DFT results

[r²SCAN ΔSCF] monoclinic hafnium oxide (P2₁/c), defect pair of S substituting for O and Mg substituting for Hf, charge +2, on the O site with 3 Hf at 2.04 to 2.14 Å, atom: Hf with 6 O at 2.02 to 2.24 Å and 1 S at 2.64 Å, 2.3 Å from the defect (remark: such values missed their lab check, which had only other elements; the frozen core may make Hf's shifts 10 to 20% too large): core-level Hf 4f binding-energy shift (relative to the perfect crystal) = 0.46 eV, initial-state part of the Hf 4f shift (relative to the perfect crystal) = 0.55 eV, final-state (screening) part of the Hf 4f shift (relative to the perfect crystal) = -0.09 eV
[PBEsol ΔSCF on HSE06 geometries] Hf0.5Zr0.5O2/SiO2 on Si(001), Hf atom (bonded to 5 O at 1.98 to 2.48 Å; 1.9 Å from the defect's centre; 0.8 Å into the amorphous SiO2 from the SiO2/Hf0.5Zr0.5O2 interface nearest the channel's lower face) at an O vacancy (charge 0; 0.1 Å into the amorphous SiO2 from the SiO2/Hf0.5Zr0.5O2 interface nearest the channel's lower face) in a stack (remark: atoms' shifts narrowly missed their lab check; one small model of the interface; without the defect, a final state kept from drawing electrons into an empty level; a final state kept from drawing electrons into an empty level; the frozen core made Hf's shifts 21% too large in test molecules): core-level Hf 4f binding-energy shift (relative to the same atom without the defect) = -0.92 eV, initial-state part of the Hf 4f shift (relative to the same atom without the defect) = -0.48 eV, final-state (screening) part of the Hf 4f shift (relative to the same atom without the defect) = -0.44 eV
[HSE06 ΔSCF] HfO₂ on SiO₂ (both amorphous), Hf atom (bonded to 5 O at 1.96 to 2.28 Å and 2 H at 2.00 to 2.33 Å; bonded to the added H; 1.5 Å into the amorphous HfO2 from the interface) at an O vacancy with added 2 H (charge 0; 0.6 Å into the amorphous HfO2 from the interface) in a stack (remark: atoms' shifts narrowly missed their lab check; one small model of the interface; includes a wider rearrangement of the stack; the frozen core made Hf's shifts 21% too large in test molecules): core-level Hf 4f binding-energy shift (relative to the same atom without the defect) = 0.13 eV